formula; space group; case; functional; remark; result
titanium aluminum nitride (TiAlN₂); I4₁/amd; point defect Sn(Ti), chemically ordered alloy; optB86b-vdW on r²SCAN geometries; not checked against measurements; solution energy (against bulk Sn and bulk Ti) 6.35 eV
interstitial Tl atom in OSG (SiCOH) with two methyl groups per three Si atoms; -; charge q = +2, EF − E_VBM = Eg/2, mean of the per-cell minimum-energy sites; r²SCAN+rVV10 on r²SCAN geometries; "not checked against measurements; the glass is a bond-switching model; charge or spin leaves the guest in some cells"; "solution energy (against bulk Tl) 4.37 eV; solution energy (against a free Tl atom) 2.02 eV"
interstitial Ru in amorphous HfAl₂O₅; -; charge state 0, averaged over the lowest-energy site in each cell; r²SCAN+rVV10 on r²SCAN geometries; "not checked against measurements; a learned potential made the glass; the glass settled further in some cells"; "solution energy (against bulk Ru) 3.35 eV; solution energy (against a free Ru atom) -3.32 eV"
interstitial Zn in amorphous AlN; -; charge q = +2, EF − E_VBM = Eg/2, mean of the per-cell minimum-energy sites; HSE06 on r²SCAN geometries; "not checked against measurements; a learned potential made the glass"; solution energy (against a free Zn atom) -0.07 eV
hydrogenated a-C containing 36 atom % H (C₉₆H₅₄ supercell); -; one NH3 molecule, guest in the most stable position of one cell, its centre 2.6 Å from the nearest atom of the empty glass, nearest guest–host pair H–H at 2.43 Å; rev-vdW-DF2 on r²SCAN+rVV10 geometries; "not checked against measurements; the glass is a bond-switching model; for the intact gas, which may also react with the glass"; solution energy (from the free gas, negative if bound) -0.54 eV
an extra Cu atom in amorphous Y2O3; -; charge -1, Fermi level at mid-gap, mean over cells' lowest sites; r2SCAN; "not checked against measurements; a learned potential made the glass; charge or spin leaves the guest in some cells; the glass settled further in some cells"; "solution energy (against bulk Cu) 2.67 eV; solution energy (against a free Cu atom) -1.23 eV"
interstitial Mg atom in organosilicate glass (SiCOH) with 25% CH₂ bridges; -; charge q = +1, EF − E_VBM = Eg/2, mean of the per-cell minimum-energy sites; HSE06 on r²SCAN geometries; "not checked against measurements; the glass is a bond-switching model"; solution energy (against a free Mg atom) -0.35 eV
a-Si:H with 10 at.% H (H₁₂Si₁₀₈ model); -; one NO molecule, lowest-energy interstitial site of one cell, centre 2.53 Å from the nearest pristine host atom, shortest contact with the host N···Si 2.02 Å; r²SCAN on r²SCAN+rVV10 geometries; "not checked against measurements; a learned potential made the glass; the search can miss sites where the gas takes an electron or reacts; for the intact gas, which may also react with the glass; the gas is partly an ion, which semilocal DFT favours"; solution energy (from the free gas, negative if bound) 0.03 eV
tantalum disilicide; P6₂22; point defect Niᵢ; r2SCAN; not checked against measurements; solution energy (against bulk Ni) 1.08 eV
titanium monosilicide; Pnma; point defect Oᵢ, ground-state site, O source gas: O₂; r²SCAN+rVV10 on rescaled r²SCAN geometries; not checked against measurements; "solution energy (without zero-point energy) -1.41 eV; solution energy (with zero-point energy from r2SCAN) -1.36 eV"
non-crystalline Al₂O₃; -; one H2O molecule, lowest-energy interstitial site of one cell, centre 2 Å from the nearest pristine host atom, shortest contact with the host H···O 1.42 Å; PBE0-D3(BJ) on r²SCAN+rVV10 geometries; "not checked against measurements; a learned potential made the glass; for the intact gas, which may also react with the glass"; solution energy (from the free gas, negative if bound) -0.91 eV
interstitial Al in amorphous Ni₅₅W₄₅; -; initially placed in the largest voids and relaxed, averaged over sites; r2SCAN; "not checked against measurements; a learned potential made the glass"; solution energy (against bulk Al) -0.56 eV
one extra Ir atom in 7% F fluorosilicate glass (SiOF); -; charge q = +3, EF − E_VBM = Eg/2, mean of the per-cell minimum-energy sites; r²SCAN+rVV10 on r²SCAN geometries; "not checked against measurements; the glass is a bond-switching model"; "solution energy (against bulk Ir) 12.07 eV; solution energy (against a free Ir atom) 4.49 eV"
molybdenum disilicide; I4/mmm; point defect Niᵢ; PBEsol on r²SCAN geometries; "not checked against measurements; may not be converged with the cell's size"; solution energy (against bulk Ni) 1.70 eV
NiSi; Pnma; Pt on Ni's site; PBEsol on r²SCAN geometries; not checked against measurements; solution energy (against bulk Pt and bulk Ni) -0.14 eV
cobalt disilicide; Fm3̄m; point defect Sn(Co); optB86b-vdW on r²SCAN geometries; not checked against measurements; solution energy (against bulk Sn and bulk Co) 3.99 eV